Computed values

According to a dielectric-dependent hybrid + SOC, β-Al₀.₅In₀.₂₅Ga₁.₂₅O₃/β-Al₀.₅Ga₁.₅O₃ (substrate: β-Al₀.₅Ga₁.₅O₃(−201)) has an electron barrier from the first layer into the second of 0.079 eV, a computed first layer's gap of 5.242 eV and a computed second layer's gap of 5.554 eV.
At the HSE06 + SOC level, Cd0.75Mg0.25S0.9375Te0.0625/Hg0.6875Mg0.3125S0.6875Se0.3125 on InP(001) shows an electron barrier from the first layer into the second of -0.822 eV, a hole barrier from the first layer into the second of -0.287 eV, a computed first layer's gap of 2.212 eV and a computed second layer's gap of 1.102 eV.
At the HSE06 + SOC level, InP/In₀.₁₈₇₅Al₀.₈₁₂₅As (substrate: InP(110)) shows an electron barrier from the first layer into the second of 0.521 eV, a hole barrier from the first layer into the second of -0.121 eV, a computed first layer's gap of 1.384 eV and a computed second layer's gap of 1.784 eV.
According to HSE06 + SOC, GaAs/GaP₀.₉₃₇₅Sb₀.₀₆₂₅ (substrate: GaAs(001)) has an electron barrier from the first layer into the second of 0.075 eV, a hole barrier from the first layer into the second of 0.146 eV, a computed first layer's gap of 1.304 eV and a computed second layer's gap of 1.526 eV.